Crystal & Symmetry & Case & Theory & Remark & Result & expt. \\
\hline
Pb3Se2Te & C2/m, no. 12 & - & DFT (LDA) & - & calculated band gap 0.25 eV & - \\
SnPb3TeSSe2 & C2/m, no. 12 & - & DFT-r2SCAN & doubtful & hole mass (harmonic mean over directions) 0.160 m_e & - \\
BiBa4Se2 & I41/amd, no. 141 & S on the Se site (S_Se), 1 in every 8 substituted & DFT-HSE06 & - & substitution energy 0.01 eV & - \\
ordered SrIrSi2.5Ge0.5 & Amm2, no. 38 & - & DFT-r2SCAN & - & density of states within about 0.4 eV of the Fermi level 0.351 states/eV per atom; energy of mixing from SrIrGe3 and SrIrSi3 in the I4mm structure -7.814 meV/atom & - \\
Cu2Au3 (110) & I4/mmm, no. 139 & d_slab = 8.0 Å & DFT-HSE06 & doubtful: it includes the strain energy of another functional's geometry & surface energy 1.11 J/m² & Cu0.4Au0.6 (alloy): mean surface energy = 0.91 J/m² (1123 K) \\
AuLaO3 (100) & P21/m, no. 11 & d_slab = 15.3 Å & BEEF-vdW & doubtful: it includes the strain energy of another functional's geometry & surface energy 0.65 J/m² & - \\
CuSrAs (11-20) & P-6m2, no. 187 & d_slab = 6.2 Å & vdW-DF2 & - & density of states within about 0.2 eV of the Fermi level 0.187 states/eV per atom & - \\
spinel Ga2MgO4 & Fd-3m, no. 227 & - & DFT-PBEsol & - & bulk modulus 176 GPa & bulk modulus = 192 GPa (spinel, single crystal, 298 K, derived from measured elastic stiffnesses) \\
In2Au8Ge & Immm, no. 71 & - & DFT-PBEsol & - & calculated band gap 0.00 eV & - \\
Ag4BaSb2 & P42/mnm, no. 136 & - & DFT-PBEsol & - & volume 23.1 Å³ per atom & - \\
GeSc2Te4 (100) & I-4m2, no. 119 & d_slab = 14.6 Å & HSEsol & - & calculated smallest direct gap 1.217 eV & - \\
ScRhAu2 & P4/mmm & neutral Au-on-Sc antisite, 32-atom cell & DFT-HSE06 & - & density of states within about 0.4 eV of the Fermi level 0.176 states/eV per atom & - \\
Pt3MgO8 & R-3m, no. 166 & 2D form, 1L nanosheet & HSE06+D3(BJ) & doubtful & work function 8.08 eV & - \\
ordered Zn0.4Cd0.2Hg0.4Se0.4Te0.6 & P1, no. 1 & - & DFT-PBEsol & - & volume 29.4 Å³ per atom & - \\
Al5Ru2Co2Pt & C2/m, no. 12 & - & DFT-PBEsol & - & volume 14.0 Å³ per atom & - \\
Bi3La & I4/mmm, no. 139 & - & DFT-r2SCAN & - & formation energy -0.57 eV per atom & - \\